[PET-OMat-S (machine-learned potential)] Hf₃ZrCN in #38, (010) slab, 15.1 Å thick film: surface energy = 1.72 J/m²